{"formula": "am-In2O3", "case": "O atom (of those within 4 Å) whose 1s level changes most at an O vacancy holding two H (charge 0)", "xc": "r2SCAN", "remark": "such values missed their lab check; a learned potential made the glass; some sites aren't minima in HSE06; some sites include a lasting rearrangement of the glass", "¹⁷O C_Q magnitude (mean of 7 sites) [MHz]": 3.30, "min abs(C_Q) of ¹⁷O over 7 sites [MHz]": 1.61, "maximum absolute nuclear quadrupole coupling constant C_Q of oxygen-17 among 7 sites [MHz]": 5.52, "site-to-site variation in the absolute ¹⁷O quadrupole coupling constant C_Q (1σ, 7 sites) [MHz]": 1.25, "size of the quadrupole coupling C_Q of ¹⁷O, mean over the 3 sites where it's bonded to 3 In [MHz]": 4.28, "size of the quadrupole coupling C_Q of ¹⁷O, mean over the 4 sites where it's bonded to 4 In [MHz]": 2.56}